Calculated properties

CaSe in P63/mmc was studied in SevenNet-0 (machine-learned potential), where its atomic volume equals 26.8 A^3/atom. Within HSEsol, orthorhombic Ni3Pd3Ga2 in Pmmm, #47 is found to have a theoretical electronic band gap of 0.00 eV.